DFT results

(001)-oriented ZrSc2 surface in C2/m, No. 12 by DFT-r2SCAN => E_surf 1.37 J/m^2
(111)-oriented Mo3Ti3B4 surface in Amm2, No. 38 by DFT-r2SCAN => E_surf 3.36 J/m^2
(010)-oriented Ba3Sb2O surface in Pbam, No. 55 by DFT-r2SCAN => E_surf 0.47 J/m^2
(0001)-oriented Fe3MnZr2 surface in P6_3/mmc, No. 194 by DFT-r2SCAN => E_surf 2.19 J/m^2
BaGeN2 in Cmce, (010) surface by DFT-r2SCAN => E_surf 0.58 J/m^2
(211)-oriented CsCl-type RhFe surface by DFT-r2SCAN => E_surf 2.34 J/m^2
(130)-oriented Zr3S surface in Cmcm, No. 63 by DFT-r2SCAN => E_surf 1.60 J/m^2
(111)-oriented OsGe surface in P2_13, No. 198 by DFT-r2SCAN (remark: may be polar) => E_surf 1.89 J/m^2
Cs2Ba2O3 in P21/c, (10-2) surface by DFT-r2SCAN => E_surf 0.27 J/m^2
(001)-oriented AlKH4 surface in P4/mmm, No. 123 by DFT-r2SCAN (remark: may be polar) => E_surf 1.44 J/m^2
(11-2)-oriented V5TaC4 surface in C2/m, No. 12 by DFT-r2SCAN => E_surf 2.06 J/m^2
(210)-oriented Zn2Ti3N surface in P4_132, No. 213 by DFT-r2SCAN => E_surf 2.19 J/m^2
(101)-oriented Ga4Au3Sr surface in P4/mmm, No. 123 by DFT-r2SCAN => E_surf 0.86 J/m^2
(11-20)-oriented Al4Pt2Mn surface in R-3m, No. 166 by DFT-r2SCAN => E_surf 1.48 J/m^2
(331)-oriented L21 ZnCo2Ge surface by DFT-r2SCAN => E_surf 1.63 J/m^2
(151)-oriented Ga2Mo surface in Cmcm, No. 63 by r2SCAN+rVV10 => E_surf 2.18 J/m^2